DFT results

2H-zinc sulfide, +1% [0001] uniaxial strain by PBEsol => polycrystalline shear wave velocity 2.849 km/s, elastic Debye temperature θ_D 353.8 K [lab value: unstrained ZnS (phase not stated): Debye temperature = 315 K (calorimetric, low-temperature limit); unstrained ZnS (sphalerite, F-43m): transverse speed of sound = 2.56 km/s (mean value for mineral)]